formula, space group, method, remark, result, experiment
AlInNa2Te4, "I-4, tetragonal", hybrid DFT (HSE06), -, computed least direct gap 2.57 eV; density 3.98 g/cm³; energy above competing phases 0 meV/atom, -
S12A7, "I-4, tetragonal", PBE0, -, computed least direct gap 3.65 eV; computed band gap with spin-orbit coupling 3.64 eV; density 3.48 g/cm³; energy above competing phases 11 meV/atom, -
potassium hexafluorotantalate, "P4_2/mcm, tetragonal", hybrid DFT (HSE06), -, computed least direct gap 8.65 eV, -
scandium aluminate perovskite, -, hybrid DFT (HSE06), -, computed least direct gap 6.77 eV; density 4.31 g/cm³; energy above competing phases 26 meV/atom, density 4.28 g/cm³ (perovskite)
La2O2(O2), C2/m, hybrid DFT (HSE06), -, computed least direct gap 5.39 eV; computed band gap with spin-orbit coupling 5.18 eV; density 6.14 g/cm³; energy above competing phases -44 meV/atom, -
NdO6TaTi, "Pna2_1, orthorhombic", r²SCANh, 4f levels left out, computed least direct gap 4.47 eV; computed band gap with spin-orbit coupling 4.45 eV, -
NbO8V3, "Cm, monoclinic", hybrid DFT (HSE06), -, computed least direct gap 2.42 eV; computed band gap with spin-orbit coupling 2.36 eV; density 4.28 g/cm³; energy above competing phases 22 meV/atom, -
Hf2O7Sr3, "Ccce, orthorhombic", PBE0, -, computed least direct gap 6.46 eV; computed band gap with spin-orbit coupling 6.42 eV; density 6.96 g/cm³; energy above competing phases 11 meV/atom, -
bismuth selenochloride, "Pnma, orthorhombic", HSE06+D3, -, computed least direct gap 2.44 eV; density 6.77 g/cm³; energy above competing phases 17 meV/atom, -
Ga2SnTe, "I-42d, tetragonal", DFT (r2SCAN), -, computed least direct gap 0.28 eV, -
potassium hexachlororuthenate(IV), "C2/m, monoclinic", DFT (r2SCAN), -, computed least direct gap 0.41 eV, -
T′-praseodymium cuprate, "I4/mmm, tetragonal", r²SCAN+U, 4f levels left out, computed least direct gap 1.08 eV; computed band gap with spin-orbit coupling 0.76 eV, -
lutetium cobaltite perovskite, -, DFT (r2SCAN), -, computed least direct gap 1.16 eV, -
O12Pr2W3, "C2/c, monoclinic", hybrid DFT (HSE06), 4f levels left out, computed least direct gap 5.40 eV, -
rock-salt quicklime, -, r²SCANh, -, computed least direct gap 5.48 eV; density 3.39 g/cm³; energy above competing phases -973 meV/atom, "smallest direct gap 6.88 eV (NaCl type, single crystal, 2 K, direct gap at X point), density 3.4 g/cm³ (cubic, 293 K)"
Be2CuGaTe4, "I-4, tetragonal", hybrid DFT (HSE06), -, computed least direct gap 1.87 eV, -
Ag2GeTe4Zn, "I-4, tetragonal", hybrid DFT (HSE06), -, computed least direct gap 0.87 eV, -
Se2SrTl2, "R-3m, rhombohedral", hybrid DFT (HSE06), -, computed least direct gap 1.83 eV, -
barium superoxide, "C2/c, monoclinic", hybrid DFT (HSE06), -, computed least direct gap 0.27 eV, -
Ba2LaO6Ta, "C2/m, monoclinic", hybrid DFT (HSE06), -, computed least direct gap 5.20 eV, -
CdHgO2, "C2/m, monoclinic", hybrid DFT (HSE06), -, computed least direct gap 1.99 eV, -
Ga2Ru, "Fddd, orthorhombic", hybrid DFT (HSE06), -, computed least direct gap 1.50 eV; computed band gap with spin-orbit coupling 0.58 eV, optical gap 0.85 eV (298 K)
beta-potassium chromate(VI), -, hybrid DFT (HSE06), -, computed least direct gap 4.52 eV, -
cristobalite-type BAsO4, I-4, hybrid DFT (HSE06), -, computed least direct gap 7.26 eV, -
B2GeO6Sr, "R-3, rhombohedral", hybrid DFT (HSE06), -, computed least direct gap 6.84 eV; computed band gap with spin-orbit coupling 6.50 eV, -
Ag3BiMg2O6, "R-3c, rhombohedral", hybrid DFT (HSE06), -, computed least direct gap 1.53 eV, -
NaBC4N4, Fd-3m, hybrid DFT (HSE06), -, computed least direct gap 8.21 eV, -
SnO2, P-3m1, hybrid DFT (HSE06), -, computed least direct gap 3.68 eV, "SnO2 (rutile, P42/mnm): band gap 3.7 eV (0 K)"
Lu2O5Zr, "C2/c, monoclinic", hybrid DFT (HSE06), -, computed least direct gap 5.96 eV; computed band gap with spin-orbit coupling 5.86 eV, -
GaGe2LiTe6, "Cc, monoclinic", HSEsol, -, computed least direct gap 1.05 eV; computed band gap with spin-orbit coupling 0.86 eV; density 5.03 g/cm³; energy above competing phases 21 meV/atom, -
AlGaN2, "Pna2_1, orthorhombic", hybrid DFT (HSE06), -, computed least direct gap 4.40 eV; computed band gap with spin-orbit coupling 4.40 eV, -
Sr-hardystonite (strontium zinc silicate), -, DFT (r2SCAN), -, computed least direct gap 4.93 eV, -